DFT results

Formula & Space group & System & Theory & Remark & Result \\
\hline
Cs2HgGeSe4 & I-42m & uniaxially strained by -3.6% along [110], zero transverse strain & PET-OMAD-S (machine-learned potential) & - & strain energy Es 3.696 meV per atom; uniaxial stress (+ tensile, − compressive) -1.077 GPa \\
HgMg3Te4 & Amm2 & uniaxial [001] strain of +1% & r2SCAN & - & strain energy Es 0.239 meV per atom; uniaxial stress (+ tensile, − compressive) 0.228 GPa \\
MgCd2HgSe4 & I-42m & under biaxial strain of -2.4% in the (001) plane & LDA & - & strain energy Es 4.532 meV per atom; mean in-plane stress σ∥ (positive = tensile) -1.132 GPa \\
Cu2SiS3 & Cmc2_1 & under biaxial strain of -1% in the (001) plane & SevenNet-l3i5 (machine-learned potential) & - & strain energy Es 1.669 meV per atom; mean in-plane stress σ∥ (positive = tensile) -1.513 GPa \\
SiSn & Pmma & under biaxial strain of +1.2% in the (001) plane & PBEsol & - & strain energy Es 2.026 meV per atom; mean in-plane stress σ∥ (positive = tensile) 0.960 GPa \\
CuAgB2S2Se2 & C2 & under biaxial strain of +1.6% in the (010) plane & LDA & - & strain energy Es 3.109 meV per atom; mean in-plane stress σ∥ (positive = tensile) 1.928 GPa \\
MgSn5 & P-62m & uniaxially strained by +2.25% along [0001], zero transverse strain & optB88-vdW & doubtful & strain energy Es 2.747 meV per atom \\
Ti3Pt & Pm-3n & under biaxial strain of +1% in the (111) plane & MEAM (force field) & - & strain energy Es 1.587 meV per atom; mean in-plane stress σ∥ (positive = tensile) 1.529 GPa \\
Ta5V & Cmmm & under biaxial strain of +1.5% in the (010) plane & SevenNet-l3i5 (machine-learned potential) & - & strain energy Es 3.359 meV per atom; mean in-plane stress σ∥ (positive = tensile) 2.109 GPa \\
Cu3AgCl4 & I-42m & -0.8% biaxial strain in the (001) plane & MACE-MPA-0+D3(BJ) (machine-learned potential) & - & strain energy Es 0.148 meV per atom; mean in-plane stress σ∥ (positive = tensile) -0.140 GPa \\
KTlI2 & R3m & uniaxial [11-20] strain of +3% & WC & - & strain energy Es 0.930 meV per atom; uniaxial stress (+ tensile, − compressive) 0.233 GPa \\
Cu2Ga2SeTe3 & C2 & -1.2% biaxial strain in the (001) plane & r2SCAN & - & strain energy Es 2.253 meV per atom; mean in-plane stress σ∥ (positive = tensile) -1.180 GPa \\
Ge3Si11 & R3m & uniaxial [1-100] strain of +2.4% & Tersoff (force field) & - & strain energy Es 5.193 meV per atom; uniaxial stress (+ tensile, − compressive) 3.388 GPa \\
Sn3Si7 & I-4m2 & under biaxial strain of -1.5% in the (001) plane & GFN1-xTB (tight binding) & - & strain energy Es 3.687 meV per atom; mean in-plane stress σ∥ (positive = tensile) -1.332 GPa \\
hexagonal lanthana & P-3m1 & uniaxially strained by +2% along [1-100], zero transverse strain & r2SCAN & - & strain energy Es 3.891 meV per atom; uniaxial stress (+ tensile, − compressive) 4.037 GPa \\
Cu2Bi2O2SSe & P4mm & uniaxial [001] strain of -2.4% & r²SCAN+D4 & - & strain energy Es 2.381 meV per atom; uniaxial stress (+ tensile, − compressive) -1.790 GPa \\
zirconium molybdate & Pmn2_1 & uniaxial [010] strain of +1% & r2SCAN & - & strain energy Es 0.227 meV per atom; uniaxial stress (+ tensile, − compressive) 0.402 GPa \\
Ga2NP & R3m & biaxially strained by +3% in the (0001) plane, cell otherwise fixed & HSE06 & - & strain energy Es 23.79 meV per atom; mean in-plane stress σ∥ (positive = tensile) 7.296 GPa \\
AuAgCl6 & P312 & shear strain of +2.25% between the [0001] and [1-100] directions & PBEsol & - & strain energy Es 0.346 meV per atom; shear component of the stress tensor 0.210 GPa \\
beta-silver cadmium iodide & I-42m & biaxially strained by +2.4% in the (100) plane, cell otherwise fixed & r2SCAN & - & strain energy Es 3.735 meV per atom; mean in-plane stress σ∥ (positive = tensile) 0.606 GPa \\
HgZn3S3Te & R3m & +1.6% uniaxial strain along [1-100] & r²SCAN+D4 & - & strain energy Es 0.768 meV per atom; uniaxial stress (+ tensile, − compressive) 0.981 GPa \\
cubic scandium mononitride & - & under biaxial strain of -1.5% in the (110) plane & LAK & - & strain energy Es 8.796 meV per atom; mean in-plane stress σ∥ (positive = tensile) -8.216 GPa \\
HRhS2 & Pmn21 & -1% biaxial strain in the (010) plane & BEEF-vdW & - & strain energy Es 1.728 meV per atom; mean in-plane stress σ∥ (positive = tensile) -1.539 GPa \\
TiMnCoSn & F-43m & +3% biaxial strain in the (001) plane & LAK & - & strain energy Es 27.19 meV per atom; mean in-plane stress σ∥ (positive = tensile) 9.903 GPa \\
In2AlGaP3As & Cm & under biaxial strain of -0.5% in the (010) plane & GFN1-xTB (tight binding) & - & strain energy Es 0.417 meV per atom; mean in-plane stress σ∥ (positive = tensile) -0.572 GPa \\
2H-tungsten disulphide & P6_3/mmc & shear strain of +4.5% between the [0001] and [1-100] directions & rev-vdW-DF2 & - & strain energy Es 1.868 meV per atom; shear component of the stress tensor 0.666 GPa \\
CdGaSbTe & R3m & under biaxial strain of +2.25% in the (0001) plane & LDA & - & strain energy Es 8.632 meV per atom; mean in-plane stress σ∥ (positive = tensile) 1.976 GPa \\
MgCd3SeTe3 & P3m1 & uniaxial [11-20] strain of +0.75% & PBEsol & - & strain energy Es 0.209 meV per atom; uniaxial stress (+ tensile, − compressive) 0.276 GPa \\
Ba2ReH7 & Cm & under biaxial strain of -1.6% in the (001) plane & r2SCAN & - & strain energy Es 1.804 meV per atom; mean in-plane stress σ∥ (positive = tensile) -1.262 GPa \\
hexagonal-diamond germanium & - & under biaxial strain of +0.8% in the (0001) plane & GFN1-xTB (tight binding) & - & strain energy Es 1.342 meV per atom; mean in-plane stress σ∥ (positive = tensile) 1.102 GPa \\
Ga2PAs & P3m1 & under biaxial strain of +0.5% in the (0001) plane & WC & - & strain energy Es 0.573 meV per atom; mean in-plane stress σ∥ (positive = tensile) 0.892 GPa \\
SrMg3SnN4 & Cm & under biaxial strain of +0.75% in the (001) plane & rMS-RPBEl & - & strain energy Es 0.617 meV per atom; mean in-plane stress σ∥ (positive = tensile) 1.130 GPa \\